DFT results

PBE+D3(BJ) run on SnSSe (space group P63mc), -1.5% biaxial strain in the (0001) plane finished: out-of-plane strain normal to (0001) = 1.129 %
r²SCAN run on Bi2FeAlO6 (space group R3), +1% biaxial strain in the (0001) plane (remark: not the ground state) finished: out-of-plane strain normal to (0001) = -0.473 %
GGA-PBE run on hexagonal Pt2Si3 (space group P63/mmc), ε_biax = -0.8% in the (0001) plane finished: out-of-plane strain normal to (0001) = 0.468 %
GGA-PBEsol run on trigonal Al3PAs2 (space group P3m1), ε_biax = -1.2% in the (0001) plane finished: out-of-plane strain normal to (0001) = 0.669 %
GGA-PBE run on beta-tungsten disilicide, ε_biax = +2.4% in the (0001) plane finished: out-of-plane strain normal to (0001) = -1.574 %
GGA-PBEsol run on CaMgTe2 (space group P3m1), +2.4% biaxial strain in the (0001) plane finished: out-of-plane strain normal to (0001) = -3.351 %
PBE+D3(BJ) run on In4TeSe2S (space group R3m), -1.5% biaxial strain in the (0001) plane finished: out-of-plane strain normal to (0001) = 1.145 %
PBE+D3(BJ) run on rhombohedral Zn2NCl (space group R3m), ε_biax = -1% in the (0001) plane finished: out-of-plane strain normal to (0001) = 0.538 %
GGA-PBEsol run on rhombohedral PtNiCu3 (space group R3m), ε_biax = +2% in the (0001) plane finished: out-of-plane strain normal to (0001) = -1.481 %
GGA-PBEsol run on hexagonal ZrSiO4 (zirconium silicate) (space group P63mc), ε_biax = +1% in the (0001) plane finished: out-of-plane strain normal to (0001) = -1.282 %
rev-vdW-DF2 run on rhombohedral SnSb2S2Te2 (space group R3m), ε_biax = -2.4% in the (0001) plane finished: out-of-plane strain normal to (0001) = 2.708 %
GGA-PBEsol run on α-NiS (space group P63/mmc), -1% biaxial strain in the (0001) plane finished: out-of-plane strain normal to (0001) = 1.007 %
r2SCAN+rVV10 run on Sn3SiC2 (space group P3m1), +2.4% biaxial strain in the (0001) plane finished: out-of-plane strain normal to (0001) = -0.077 %
GGA-PBE run on rhombohedral InGaZnO4 (IGZO) (space group R3m), ε_biax = -1.5% in the (0001) plane finished: out-of-plane strain normal to (0001) = 1.394 %
PBE+D3(BJ) run on rhombohedral MoSeTe (space group R3m), ε_biax = -1% in the (0001) plane finished: out-of-plane strain normal to (0001) = 0.677 %
GGA-PBEsol run on trigonal GeSiCSn (space group P3m1), ε_biax = -2% in the (0001) plane finished: out-of-plane strain normal to (0001) = 0.641 %
rev-vdW-DF2 run on hexagonal ordered W0.75Mo0.25Te2 (space group P-6m2), ε_biax = -1.5% in the (0001) plane finished: out-of-plane strain normal to (0001) = 0.772 %
GGA-PBE run on 4H-silicon carbide, ε_biax = +1.2% in the (0001) plane finished: out-of-plane strain normal to (0001) = -0.220 %
GGA-PBEsol run on rhombohedral Sc2Y2AlN5 (space group R3m), ε_biax = +0.75% in the (0001) plane finished: out-of-plane strain normal to (0001) = -0.357 %
GGA-PBE run on Ge3Si3N8 (space group P-6), -1.5% biaxial strain in the (0001) plane finished: out-of-plane strain normal to (0001) = 0.653 %
GGA-PBEsol run on Cr5P4I4 (space group P3m1), +1% biaxial strain in the (0001) plane finished: out-of-plane strain normal to (0001) = -0.782 %
PBE+D3(BJ) run on γ-gallium selenide (space group R3m), ε_biax = -0.8% in the (0001) plane finished: out-of-plane strain normal to (0001) = 0.519 %
GGA-PBE run on trigonal ordered AlP0.5As0.5 (space group P3m1), ε_biax = +1% in the (0001) plane finished: out-of-plane strain normal to (0001) = -0.452 %
DFT-LDA run on rhombohedral Zr6TiN7 (space group R-3m), ε_biax = +0.5% in the (0001) plane finished: out-of-plane strain normal to (0001) = -0.430 %